According to r2SCAN+rVV10, a (010)-oriented surface of Ni8ZnSi2 (nickel zinc silicide) (Immm, #71) (film thickness 9.3 Å) has a surface energy of 2.66 J/m2. According to DFT-LDA, the (001) intermetallic Mg6Sn5Bi surface (Immm, #71) (film thickness 7.2 Å) (remark: doubtful: it includes the strain energy of another functional's geometry) has a surface energy of 0.60 J/m2. According to r2SCAN+D3(BJ)-ATM, a (10-10)-oriented surface of La3BiSe2 (lanthanum bismuth selenide) (P-3m1, #164) (film thickness 7.6 Å) has a surface energy of 1.12 J/m2. At the WC level, the (010) surface of In4AlP2Sb3 (Imm2) (8.8 Å film) (remark: doubtful: it includes the strain energy of another functional's geometry) shows a surface energy of 0.53 J/m2. According to HISS, the (001) intermetallic Cr2Rh3 surface (I4/mmm, #139) (film thickness 9.1 Å) (remark: doubtful: it includes the strain energy of another functional's geometry) has a surface energy of 1.92 J/m2. At the vdW-DF3-opt1 level, the (110) surface of Nb5W4 (I4/mmm) (13.7 Å film) (remark: doubtful: it includes the strain energy of another functional's geometry) shows a surface energy of 2.84 J/m2. At the r2SCAN+D3(BJ)-ATM+SOC level, the (10-10) intermetallic Sc6ZnBi2 surface (P-62m, #189) (film thickness 6.7 Å) (remark: doubtful: it includes the strain energy of another functional's geometry) shows a surface energy of 1.16 J/m2. According to r2SCAN meta-GGA, the (100) surface of Ti2Fe (I4/mmm) (8.9 Å film) (remark: doubtful) has a surface energy of 2.13 J/m2. According to WC, a (001)-oriented surface of InAs (indium arsenide) (P4_2/mnm, #136) (film thickness 4.3 Å) (remark: doubtful: it includes the strain energy of another functional's geometry) has a surface energy of 0.45 J/m2. As measured, InAs (F-43m) has a surface energy of 0.43 J/m² (single crystal, (110) face, indentation). At the N12 level, the (110) intermetallic Ti3CuZn2 surface (P4/mmm, #123) (film thickness 3.9 Å) (remark: doubtful: it includes the strain energy of another functional's geometry) shows a surface energy of 1.87 J/m2. According to HSE06 hybrid DFT, the (11-20) intermetallic BaPtAl2 surface (R3m, #160) (film thickness 10.9 Å) (remark: doubtful: it includes the strain energy of another functional's geometry) has a surface energy of 0.83 J/m2. According to HISS+SOC, the (100) CaKClBr2 surface (Cmcm, #63) (film thickness 8.4 Å) (remark: doubtful: it includes the strain energy of another functional's geometry) has a surface energy of 0.35 J/m2.